Crystal & Symmetry & System & Functional & Result \\
\hline
Rb2PbBr4 & C2/m, #12 & - & hybrid DFT (HSE06) & lattice parameter along the a axis 14.88 Å; length of lattice vector b 4.504 Å; unit cell dimension c 9.398 Å; mass density 4.203 g/cm³; average nearest-neighbour interatomic distance 3.172 Å; lattice angle β of the conventional cell 118.9 degrees \\
MgNbOsAl & F-43m & - & vdW-DF & Poisson's ratio ν_H in the Hill approximation 0.312; polycrystalline longitudinal sound velocity 5.413 km s⁻¹; polycrystalline shear wave velocity 2.827 km s⁻¹; θ_D from elastic constants 372.0 K \\
AgRhSe2 & R-3m & on the lattice of NaRhSe2 & DFT (r2SCAN) & average nearest-neighbour interatomic distance 2.644 Å; average distance from the Ag site to its 6 nearest neighbors 2.946 Å \\
Y3Ir2AgIn3 & P-62m & at 4 GPa & DFT (PBEsol) & D(E) averaged from about 0.2 eV below to about 0.2 eV above E_F 0.629 states/eV per atom \\
Mn3Fe3Pt2Ni2 & P4mm & - & TM & magnetic moment 1.87 μ_B/atom \\
CrO & P42/mmc, #131 & -1.6% biaxial strain parallel to (001) & TASK & theoretical energy band gap 1.92 eV \\
Ga7AlAs2Sb6 & Pm & - & DFT (r2SCAN) & atomic volume 27.4 Å³ per atom \\
Pt3AgSi6 & R-3m, #166 & - & MACE-MPA-0 (machine-learned potential) & formation energy per atom -0.31 eV atom⁻¹ \\
CuRh5Al9 & R3, #146 & - & DFT (r2SCAN) & theoretical energy band gap 0.00 eV \\
Fr2AsOF5 & I4mm, #107 & - & HSE06+BSE & E_B of the lowest-lying direct exciton 2.586 eV; excitation energy of the lowest-lying bright excitonic state 2.670 eV; RI at 589 nm (incl. excitons) 1.574 \\
Y2BiTe & Fd-3m, #227 & - & SevenNet-0 (machine-learned potential) & formation energy per atom -1.17 eV atom⁻¹ \\
HgCdSe2 & P3m1, #156 & - & B1WC & theoretical energy band gap 0.44 eV \\
Au4Ag2Sn3 & C2/m, #12 & - & DFT (PBEsol) & D(E) averaged from about 0.2 eV below to about 0.2 eV above E_F 0.304 states/eV per atom; Hill-averaged shear modulus G_H 17.29 GPa; aggregate Young's modulus Y (VRH) 48.95 GPa; Poisson's ratio ν_H in the Hill approximation 0.416; polycrystalline longitudinal sound velocity 3.066 km s⁻¹; polycrystalline shear wave velocity 1.164 km s⁻¹ \\
Ga8P7Sb & I-42m, #121 & - & r2SCANh & theoretical minimum vertical band gap 1.990 eV \\
Zn4TeSSe2 & Cm, #8 & - & DFT (r2SCAN) & atomic volume 23.3 Å³ per atom \\
GeTe3 & P21/m, #11 & - & r2SCAN+rVV10 & formation energy per atom 0.07 eV atom⁻¹ \\